Q: What does LAK give for ordered Ta1.5Nb1.5Pb (R32) (remark: doubtful: it includes the strain energy of another functional's geometry)?
A: The formation energy from the elements is 0.27 eV/atom.

Task: estimate the DFT (LDA) result for GaSb (-3% [111] uniaxial strain).
Answer: lowest zone-centre optic mode frequency (negative when imaginary) 229.9 1/cm